First-principles data

amorphous Zr67Si33 oxide by r2SCAN+rVV10 (remark: a learned potential made the glass) -> dielectric constant (electronic part) 3.78, total static dielectric constant 16.5
a-Hf33.33O66.67, carbon replacing hafnium, mean over sites by hybrid DFT (HSE06) (remark: this method missed its lab check; a learned potential made the glass; only 3 of 6 sites gave a value) -> vertical (Franck–Condon) -1 → -2 transition level above the VBM 5.22 eV, vertical defect level below Ec, charge state -1 to -2 0.38 eV